First-principles data

At the B2GP-PLYP-D3(BJ)//ωB97X-D3(BJ) level, gaseous AsCl2(NiPr2) (name: dichloro(diisopropylamino)arsine) (remark: not checked against measurements; the ion is at best metastable) shows an adiabatic IP of 7.99 eV.
According to ωB97M-V//ωB97X-D3(BJ), gaseous SbCl(OSiMe3) (name: chloro(trimethylsiloxo)antimony) (remark: not checked against measurements) has an adiabatic IP of 7.45 eV.
According to B2GP-PLYP-D3(BJ)//ωB97X-D3(BJ), gaseous RhI4 (name: rhodium tetraiodide) (remark: not checked against measurements; a ground state's spin is unsure; this method's vertical and adiabatic electronic energies are in an impossible order, so at least one is poor) has an adiabatic ionization energy (rearranged cation) of 9.03 eV.
At the ωB97M-V//ωB97X-D3(BJ) level, gaseous MoCl4(hmds) (name: (bis(trimethylsilyl)amido)tetrachloromolybdenum) (remark: not checked against measurements) shows an adiabatic IP of 8.20 eV.